Calculated properties

Calculations on a surface Ru atom (bonded to 9 Ru, and to C and Ru of the adsorbate; 0.1 Å above the adsorbate-free surface's top heavy atom; one of 2 alike) beside intact adsorbed RuCp2 on bare Ru(0001) slab (θ = 0.99 nm⁻²) with PBEsol ΔSCF on r2SCAN+rVV10 geometries (remark: its lab check passed, but had no case like this; partly dissociated, with a bond stretched by over 18%; at best metastable, as a reacted form is lower) yield a Ru 3d5/2 binding energy (referenced to the Fermi level, calibrated to one measured line) of 279.80 eV and a Ru 3d5/2 relative binding energy (substrate line set to zero) of -0.19 eV.
Calculations on a freestanding 0.43 nm thick membrane with (100) surface orientation, made of Mo3Al (No. 223) (3-atomic-layer film at 300 K, mixed Al–Mo termination at each surface, current flow along the less conducting <100> direction in the film plane) with PBEsol on rescaled r2SCAN geometries (remark: not checked against measurements; functionals differ widely on its moments) yield a conductance per unit width in the ballistic limit (Fermi energy shifted by -0.2 eV) of 5.97 G₀/nm, a conductance per unit width in the ballistic limit (Fermi energy shifted by -0.1 eV) of 4.69 G₀/nm, a conductance per unit width in the ballistic limit (Fermi energy shifted by +0.1 eV) of 5.00 G₀/nm and a conductance per unit width in the ballistic limit (Fermi energy shifted by +0.2 eV) of 4.23 G₀/nm.